Simulation summary

According to MACE-MPA-0 (machine-learned potential), Zn₂AsBr (R3̄m, rhombohedral) has a formation energy from the elements of -0.3 eV per atom.
According to PBEsol, Ni₂NBr (P3m1, trigonal) (10 GPa) has an atomic volume of 13 Å³ per atom.